Computed values

[r2SCAN+U] cobalt borate phosphate (#8): number of electrons in occupied 2p states per O atom = 5.1, centroid of the occupied O 2p PDOS (E_VBM = 0) = -3.74 eV
[DFT (r2SCAN)] Ag6CdF12 (R-3): number of electrons in occupied 4d states per Ag atom = 9.5, silver 4d band centre (filled states only, Fermi level at zero) = -2.24 eV, number of electrons in occupied 4d states per Cd atom = 9.9, cadmium 4d band centre (filled states only, Fermi level at zero) = -6.26 eV, number of electrons in occupied 2p states per F atom = 5.7, fluorine 2p band centre (filled states only, Fermi level at zero) = -3.86 eV
[r2SCAN+rVV10] Ba2P7Br (#11): number of electrons in occupied 5p states per Ba atom = 6.0, centroid of the occupied Ba 5p PDOS (E_VBM = 0) = -13.04 eV, number of electrons in occupied 3p states per P atom = 3.6, number of electrons in occupied 4p states per Br atom = 5.7, centroid of the occupied Br 4p PDOS (E_VBM = 0) = -3.19 eV
[r2SCAN+U] K2NiMo2O8 (#64): number of electrons in occupied 2p states per O atom = 4.9, centroid of the occupied O 2p PDOS (E_VBM = 0) = -2.19 eV